DFT results

According to r2SCAN+rVV10, monoclinic AgSbSe (P2_1/c, #14) has a K0 of 48 GPa.
According to r2SCAN meta-GGA, Zn2Ti3O8 (Cmce) has a rigidity modulus of 51 GPa and a Young modulus of 136 GPa.
At the r2SCAN+rVV10 level, orthorhombic Pt2TiSiS6 (Cmcm, #63) (remark: the magnetic order is undecided) shows a maximum atomic magnetic moment μ_max of 0.24 μB, a magnetisation μ0M of 0.00 T, a Fermi-level spin polarization magnitude of 0.00 % and an energetic preference for ferromagnetism over the lowest-lying alternative ordering of -1 meV per magnetic atom.
According to r2SCAN meta-GGA, monoclinic Ag2CoGe2Te5 (Cm, #8) has an E_form of -0.09 eV/atom.
At the r2SCAN meta-GGA level, monoclinic CaNiSnN2 (P2_1/m, #11) shows a crystal density of 6.42 g/cc, a formation energy with respect to competing phases of 105 meV atom⁻¹, a cohesive energy of 4.33 eV/atom and a N(EF) of 0.21 per eV per atom.
According to r2SCAN meta-GGA, tetragonal Hf2Mo2N (P4/mmm, #123) has an E_form of -0.82 eV/atom.
At the r2SCAN meta-GGA level, monoclinic Sr2Zn2SiN4 (P2_1/c, #14) shows a crystal density of 5.18 g/cc, a formation energy with respect to competing phases of 88 meV atom⁻¹ and a cohesive energy of 4.14 eV/atom.
According to r2SCAN meta-GGA, orthorhombic Cs3PrN2 (Cmcm, #63) has a crystal density of 2.54 g/cc, a formation energy with respect to competing phases of 114 meV atom⁻¹ and a N(EF) of 0.64 per eV per atom.
According to r2SCAN+U+rVV10, monoclinic Ga3TiO6 (C2/m, #12) has a crystal density of 4.72 g/cc and a formation energy with respect to competing phases of 23 meV atom⁻¹.
At the r2SCAN meta-GGA level, cubic NbMn6AlC2(3 1 1) surface (Fm-3m, #225) shows a surface energy of 2.19 J m-2.
At the PET-MAD, harmonic, on a structure that the potential relaxed and DFT didn't level, trigonal PdHf2O6 (P321, #150) shows a minimum optical mode frequency at Γ from a machine-learning force field (MLFF, imaginary modes negative) of 84 cm^-1, a highest Γ-point phonon frequency without LO-TO splitting (machine-learning potential) of 747 cm^-1, a MLIP-predicted frequency of the softest cell-doubling mode (negative for an unstable mode) of 58 cm^-1, a largest imaginary phonon frequency from a machine-learning potential (given as negative, 0 if none) of 0 cm^-1, a highest phonon frequency from a machine-learned interatomic potential of 769 cm^-1 and a ⟨ωph⟩ (ML potential) of 367 cm^-1.
According to r2SCAN meta-GGA, FeB4 (Pnnm) has a rigidity modulus of 206 GPa and a Young modulus of 497 GPa.